First-principles data

intermediate of the gas-phase oxidative addition Ir(Me-amd)(CO) + CH4 → IrH(Me-amd)(CH3)(CO), singlet, with both the old and the new bonds; Me-amd: N,N'-dimethylacetamidinate by r2SCAN-D4//ωB97X-D3(BJ) (remark: not checked against measurements) -> H − H(separated reactants) at 298 K -72.9 kJ mol⁻¹
aqueous-phase reaction of HF with SiF3-Si(OH)3 (Si cluster model) that breaks the Si-Si bond, plus 3 explicit H2O, etchant conc. 1 M, proceeding associatively by ωB97M-V/C-PCM//B3LYP-D4 (remark: this method missed its lab check; the change with temperature is unreliable) -> log10(k_Eyring/s⁻¹) per bond at 80 °C with 1 mol/L etchant -1.5
InGaZnO4 in the amorphous phase, O atom (bonded to 2 In, 1 Ga and 1 Zn; 2.98 Å from the defect) at an O vacancy holding two H (charge 0; as one H on metal and a hydroxyl; the missing O was bonded to 3 In; nearest metals In at 2.0 Å, In at 2.2 Å, In at 2.3 Å, Zn at 3.0 Å and In at 3.2 Å) by HSE06 on r2SCAN geometries (remark: such values missed their lab check; a learned potential made the glass; includes a lasting rearrangement of the glass) -> ¹⁷O QCC (C_Q) -1.67 MHz
amorphous Ga2O3, Ga atom (bonded to 6 O; 3.46 Å from the defect) at an O vacancy holding one H (charge +1; as H on metal; the missing O was bonded to 3 Ga; nearest metals Ga at 1.9 Å, Ga at 1.9 Å, Ga at 2.2 Å, Ga at 3.2 Å and Ga at 3.4 Å) by DFT (r2SCAN) (remark: not checked against measurements; a learned potential made the glass; without the cell's charged background, about 0.2 eV higher per unit of positive charge; with the core hole its sign may differ) -> initial-state Ga 1s core-level binding energy shift relative to the Ga average in the defect-free film -0.56 eV, initial-state Ga 1s core-level shift (CLS) from the same atom's binding energy in the pristine structure -0.01 eV
the reaction cyclo[CCHCHCH(O)CHCH]* → cyclo[CCCHCH(O)CHCH]* + H* on Ir(100) by optB88-vdW//rev-vdW-DF2 (remark: the same calculation in rev-vdW-DF2 missed its lab check) -> forward activation barrier from the adsorbed reactant 0.63 eV
bare W(100), one impact of a neutral 25 eV He atom, incident along the normal, on a line that passes 1.45 Å from W at the top and 1.35 Å from W 1.5 Å below the top, slab at 0 K by RPBE on r2SCAN geometries (remark: not checked against measurements; a longer run might end differently; one trajectory, not a mean) -> net reaction energy of the He impact, relaxed slab with He and all ejecta at rest, against the untouched slab and free projectile 6.22 eV
NiCl2(10-14) with a single NiCl2 unit added, reaction Ni* + 2 Cl* + THF(g) → NiCl2(THF)(g) at the added Ni atom (originally bonded to 4 Cl), 1.44 nm² surface cell by HSE06-D3(BJ)//r2SCAN+rVV10 (remark: not checked against measurements) -> overall reaction energy per atom removed 0.46 eV
amorphous Ga-Zn oxide (Ga:Zn = 5:1), Ga atom (neighbours O at 1.83, 1.83, 1.84 and 1.85 Å; nearest metal Ga at 2.79 Å; 3.03 Å from the defect) at interstitial H (charge +1; as a hydroxyl; nearest metals Ga at 2.4 Å, Ga at 2.5 Å, Ga at 2.9 Å, Ga at 3.0 Å and Ga at 3.0 Å) by HSE06 ΔSCF on r2SCAN geometries (remark: not checked against measurements; a learned potential made the glass; without the cell's charged background, about 0.2 eV higher per unit of positive charge) -> Ga 2p binding energy relative to the average for gallium in the defect-free film 0.19 eV
bare wurtzite ZnO(10-10), ordered monolayer of the thiol C12H23F3S (R-SH → RS* + H*, R = 12,12,12-trifluorododecyl, H* on a surface anion), surface density 2.39 molecules per nm², 2 in each cell by r2SCAN+rVV10 on rev-vdW-DF2 geometries (remark: not checked against measurements) -> reaction energy per molecule relative to the uncoated surface and gas-phase molecules (negative = favorable) -2.95 eV
amorphous phase of In-Ga-Zn-O with 3:1:1 cation stoichiometry, In atom (bonded to 5 O; 3.17 Å from the defect) at interstitial H (charge -1; as a hydroxyl; nearest metals Zn at 2.6 Å, In at 2.9 Å, In at 2.9 Å, Ga at 3.0 Å and In at 3.1 Å) by DFT (r2SCAN) (remark: such values missed their lab check, which had only other elements; a learned potential made the glass; it may ionize in a larger cell; metals trap two of the electrons, and in HSE06 such forms are almost never as stable as charge +1) -> ¹¹⁵In quadrupolar coupling constant C_Q -239 MHz, EFG asymmetry parameter η 0.23
polar orthorhombic (Pca21) HfO2 with Y on 6.25% of the cation sites and H on 3.12% of the anion sites, 0 GPa, one Hf30Y2O62H2 quasirandom supercell, spatially uniform +P to −P switching, tetragonal pathway by DFT (LDA) (remark: not checked against measurements) -> transition-state energy for polarization switching, relative to the initial polar state 70.8 meV per formula unit, relative energy of the reversed state (initial state = 0, dopants not redistributed) 18.8 meV per formula unit, ferroelectric polarization P_s along c, half of the total reversal 2P_s 52.6 μC/cm2
initially bare Rh(111), after adsorbing 1.3 Br per nm², reaction Br(g) → Br(surface), 0.75 nm² cell by RPBE//r2SCAN+rVV10 (remark: r2SCAN+rVV10 missed its lab check; its electronic state is in doubt; r2SCAN+rVV10's magnetism here may be an artefact) -> avg. reaction energy, zero to current coverage -2.70 eV
perovskite-type SrTiO3 in which bismuth replaces 1 of the strontium atoms and scandium replaces 1 of the titanium atoms in 8 formula units, one quasi-random cell, stress-free, space group R3 by r2SCAN+rVV10 (remark: not checked against measurements) -> VBM O fraction 0.97, Ti contribution to the conduction band minimum 0.90, O contribution to the conduction band minimum 0.08
β-Si3N4(0001) with NH2 at 6.0 × 10¹⁴ cm⁻² and NH at 6.0 × 10¹⁴ cm⁻², reaction N-H* + BF3 → N-BF2* + HF (first ligand exchange), 1.50 nm² supercell by HSE06-D3(BJ)//r2SCAN+rVV10 with a CCSD(T) cluster correction (remark: not checked against measurements) -> adsorption energy E_ads of the reactant (negative = exothermic) -1.39 eV, ΔE from infinitely separated reactants to infinitely separated products 0.02 eV, reaction energy from isolated reactants to adsorbed products (before desorption) -0.15 eV, ΔE_des (gaseous product) 0.18 eV
clean rutile GeO2(110), ordered monolayer of the sulfonic acid C8H18O3S (R-SO3H → RSO3* + H*, R = octyl, H* on a surface anion), surface density 3.74 molecules per nm², 2 in each cell by rev-vdW-DF2 (remark: sensitive to the slab's thickness) -> number of gauche defects in the chains 0 per cell, average number of bonds formed with the substrate 1.5 per molecule, average adsorbate–substrate bond length d(O–Ge) 2.00 Å
cubic Si (space group Fd-3m, cubic), Ca_i at the core of the undissociated 60° dislocation, Burgers vector 1/2⟨110⟩, line along ⟨110⟩, glide plane (111), core structure: glide set, with a 5/7 ring and its core atoms paired along the line, one defect per 15.4 Å of line by HSE06 on r2SCAN geometries (remark: the same calculation in r2SCAN missed its lab check) -> E_b to the dislocation (E_b > 0 attractive), E_F − E_VBM = 0.23 eV 2.83 eV, E_b to the dislocation (E_b > 0 attractive), E_F − E_VBM = 0.73 eV 2.83 eV
wurtzite GaN, Cd at the Ga position complexed with Ge at the Ga position, charge +1, spin 1/2, about C1 symmetry, nucleus: Ga with 4 N at 1.93 to 1.95 Å, 1.95 Å from the atom with the most spin, the lower in isotropic coupling's size of 2 such by hybrid DFT (HSE06) -> ⁶⁹Ga nuclear quadrupole coupling eQV_zz/h 15.2 MHz, EFG asymmetry parameter η 0.12, net unpaired spin inside the atomic Voronoi polyhedron -0.007 electrons, atomic s spin population ρ_s (PAW sphere) -0.005 electrons, p-projected spin magnetization within the atom's PAW sphere -0.009 electrons, d contribution to the site's PAW-sphere spin magnetisation 0.007 electrons
bixbyite In2O3 (space group Ia-3), Pd on In's site, charge 0, spin 1/2, on the In site with 6 O at a mean 2.18 Å, about Ci symmetry, nucleus: O with 1 Pd at 2.06 Å and 3 In at 2.17 to 2.24 Å, 2.06 Å from the atom with the most spin, mean of 2 alike by hybrid DFT (HSE06) -> p-projected spin magnetization within the atom's PAW sphere 0.013 electrons
NaCl-type MgO–ZnO superlattice with (001) orientation, 2/1 cation-layer stacking, stress-free by r2SCAN+rVV10 (remark: not checked against measurements) -> E − [0.667 E(rs-MgO) + 0.333 E(wz-ZnO)] 46.7 meV per formula unit
AlN(0001)-2x2 (clean, with Al adatoms), reaction Si2H6(g) → SiH3* + SiH3* (dissociative adsorption; SiH3 goes to the Al adatom and SiH3 to the Al rest atom) at an adatom and the nearest rest atom (bare Al and bare Al), 1.00 nm² supercell by rev-vdW-DF2//r2SCAN+rVV10 (remark: r2SCAN+rVV10 missed its lab check on barriers; one fragment hasn't reached its own site; other bonds change too; the product isn't quite the equation's; the saddle may be that of another motion) -> reverse barrier 1.02 eV
sphalerite ZnSe, K at the Zn position by hybrid DFT (HSE06) -> closest potassium–selenium distance, charge state +1 3.07 Å, magnitude of the K displacement from its lattice site for defect charge +1 1.22 Å, closest potassium–selenium distance, charge state 0 2.85 Å, magnitude of the K displacement from its lattice site for defect charge 0 1.04 Å
GeSe2 glass, reaction Ge-Se + H2S → Ge-SH + H-Se of one molecule with one Ge-Se bond, at a typical Ge–Se–Ge linkage of 80°, breaking bond 2.39 Å, target Ge bonded to 4 Se, leaving Se to 2 Ge by r2SCAN+rVV10 (remark: this method missed its lab check on reaction energies; a learned potential made the glass) -> ΔE_rxn (vs. free molecule + empty glass, negative = favourable) 0.39 eV
pristine (-111) facet of m-HfO2, C atom (bonded to H and 2 C; one of 4 alike) of intact adsorbed benzotriazole, areal coverage of 0.76 per square nanometer by r2SCAN ΔSCF on r2SCAN+rVV10 geometries (remark: its lab check passed, but had no case like this; at best metastable, as a reacted form is lower; less sure, as electrons probably drifted into a level that the hole pulls down) -> binding energy E_b of the carbon 1s level with respect to the vacuum level of the surface without adsorbates (calibrated to one measured line) 290.87 eV
germanium-doped AlAs (F-43m) with a dopant concentration of 6.8×10²⁰ atoms/cm³ (3.12% of the aluminum replaced), periodically repeated neutral dopants, lattice constants fixed at the undoped r2SCAN values, no SOC by DFT (r2SCAN) (remark: not checked against measurements) -> fraction of the conduction band edge state on germanium 4.0 %, conduction-band-edge spin splitting ΔE_c (minority − majority) 0.014 eV
amorphous gallium-zinc oxide (1:1 Ga:Zn), O vacancy holding one H (charge 0; as H on metal; the missing O was bonded to 1 Ga and 3 Zn; nearest metals Zn at 1.9 Å, Zn at 2.1 Å, Ga at 2.1 Å, Zn at 3.0 Å and Ga at 3.3 Å) by DFT (r2SCAN) (remark: not checked against measurements; a learned potential made the glass; the structure isn't a minimum in HSE06; it may ionize in a larger cell; this form is never the stable one in HSE06) -> standard deviation of the complete electron paramagnetic resonance line shape from hyperfine coupling to indium, gallium and hydrogen nuclei 10.2 mT, rms width of the whole ESR spectrum from In, Ga and H hyperfine coupling with the dominant nucleus omitted 7.8 mT, fractional spin participation ratio in a supercell of approximately 160 atoms 0.062
added chlorine atom in amorphous W36Si14N50, average over simulation cells, lowest-energy site half occupied, in equilibrium with Cl2 treated as an ideal gas by PBEsol on rescaled r2SCAN geometries (remark: not checked against measurements; a cell of the glass isn't fully settled; a site's energy may be too low, if the glass itself settled; a most stable site has a host atom moved to another place, and a lower one may have been missed; a learned potential made the glass) -> log10 of the gas pressure in bar at 25 °C -30.2, log10 of the gas pressure in bar at 100 °C -22.3, log10 of the gas pressure in bar at 400 °C -8.4
amorphous ZrF4, reaction Zr* + 4 F* + 4 HBr(g) → Zr vacancy + ZrBr4(g) + 4 HF(g) at a top Zr atom (originally bonded to 6 F), 1.39 nm² cell by ωB97M-V//r2SCAN+rVV10 (remark: r2SCAN+rVV10 missed its lab check on which materials etch; one site of one small amorphous model) -> overall reaction energy per atom removed 3.82 eV
SiHCl3* → SiHCl2* + Cl* on Si-terminated tetragonal WSi2(112) with 8.0 Cl/nm² preadsorbed, surface cell area 1.24 nm² by optB88-vdW//rev-vdW-DF2 (remark: the same calculation in rev-vdW-DF2 missed its lab check on clean surfaces' barriers; the surface itself rearranges; the layer rearranges into a lower form than its reference; the layer has a lower arrangement that the search missed; counts from the reactant's rearranged layer; the top may be too high, as its layer is in a higher form than the reactant's; may include a further rebuilding of the surface) -> forward activation barrier from the adsorbed reactant 3.79 eV
splitting of the Si–Si linkage of SiH3-SiH3 (a cluster representing silicon) by HF dissolved in water, no further explicit waters, etchant at 1 mol/L, direct path with no adduct by ωB97M-V/SMD//B3LYP-D4 (remark: this method missed its lab check; the change with temperature is unreliable) -> free energy of activation ΔG_act (80 °C, max. rise from reactants or any prior minimum) 192.4 kJ mol⁻¹, log10(k_Eyring/s⁻¹) per bond at 80 °C with 1 mol/L etchant -15.6
one adsorbed Ir atom on an Ni(100) substrate by RPBE -> closest Ni separation at the diffusion saddle point (lowest-barrier hop) 2.27 Å, perpendicular height at the transition state for the most favourable hop, referenced to the clean surface's highest atom 1.74 Å, q_Bader at the saddle point of the easiest hop -0.32 e, size of the adatom's Hirshfeld spin moment at the activated state of the easiest hop 1.63 μB
4H-SiC (space group P63mc, hexagonal), Mg at the Si position complexed with a H interstitial, lowest-energy configuration for each charge state by hybrid DFT (HSE06) (remark: not checked against measurements) -> formation energy change ΔE_form of the defect in charge state 0 for a -1.5% hydrostatic change in cell volume 213 meV, formation energy change ΔE_form of the defect in charge state 0 for a +1.5% hydrostatic change in cell volume -215 meV, formation energy at -2% (001) biaxial strain relative to the unstrained crystal, q = 0 503 meV, formation energy at +2% (001) biaxial strain relative to the unstrained crystal, q = 0 -537 meV, formation enthalpy change of the defect in charge state 0 with uniaxial loading along [100] to -1% strain, preferred orientation 70 meV, formation enthalpy change of the defect in charge state 0 with uniaxial loading along [100] to +1% strain, preferred orientation -139 meV
layered hexagonal (held flat) Al0.75Sc0.25N with Zr on 6.25% of the cation sites and compensating vacancies on 2.08% of the cation sites, clamped to the wurtzite phase's (0001) plane at +1% biaxial strain, one quasi-random Al32Sc12Zr3N48 cell by HSE06 on r2SCAN+rVV10 geometries (remark: not checked against measurements) -> energy relative to the wz film 146.2 meV per formula unit